{"compound": "monoclinic InGa3AsSb3", "space_group": "No. 6", "system": "tellurium-on-antimony substitution (Te_Sb) (site 2 of 3), 1 in 12", "method": "PBEsol", "substitution energy [eV]": -0.11}
{"compound": "tetragonal SrAgCu (100)", "space_group": "No. 119", "system": "6.4 Å film", "method": "r2SCAN", "density of states within about 0.2 eV of the Fermi level [states/eV per atom]": 0.451}
{"compound": "zinc blende beryllium polonide", "lab value": "a = 5.838 Å (zincblende, 298 K), density = 7.3 g/cm³ (sphalerite)", "method": "HSE06", "lattice constant a [Å]": 5.839, "density [g/cm³]": 7.275, "mean distance to the nearest neighbour [Å]": 2.528, "mean distance from Be to its 4 nearest neighbours [Å]": 2.528}
{"compound": "FrLiZnPo2", "space_group": "I-4m2", "system": "Sb substituting for Po, 1 in 10", "method": "CAM-B3LYP", "computed widest gap near the Fermi level [eV]": 3.198, "computed gap between filled and empty levels [eV]": 3.198, "net spin moment of the cell [μB]": 1, "largest spin moment on one atom [μB]": 0.374}
{"compound": "monoclinic MgCdZnO3", "space_group": "No. 10", "method": "r2SCAN", "formation energy [eV/atom]": -1.82}
{"compound": "monoclinic Nb3VO8", "space_group": "No. 12", "method": "r2SCAN-L", "net magnetic moment [μB/atom]": 0.16}
{"compound": "hexagonal cesium hydride (CsH)", "space_group": "No. 194", "system": "(10-10) facet, 18.6 Å film", "lab value": "CsH (Fm-3m): band gap = 4.4 eV (at zero pressure)", "method": "SCAN", "remark": "doubtful", "computed band gap [eV]": 2.08}
{"compound": "In3Ga5Se4S4", "space_group": "Pm", "system": "sheet, 2 layers", "method": "r2SCAN+D3(BJ)", "mean electron effective mass [m_e]": 0.23}
{"compound": "monoclinic YTiSi2O7", "space_group": "No. 5", "method": "r2SCAN+D3(BJ)", "remark": "doubtful", "computed widest gap near the Fermi level [eV]": 3.350}
{"compound": "tetragonal BaIn4Ge2 (001)", "space_group": "No. 136", "system": "4.5 Å film", "method": "PBEsol", "computed band gap [eV]": 0.00}
{"compound": "RuRhNi2Al4", "space_group": "P4/mmm", "method": "r2SCAN", "lattice constant a [Å]": 4.147, "lattice constant c [Å]": 5.836}
{"compound": "tetragonal CaLaPd5As2", "space_group": "No. 123", "system": "neutral interstitial palladium (Pd_i), 36-atom cell, from the pure elements", "method": "r2SCAN", "formation energy [eV]": 1.53}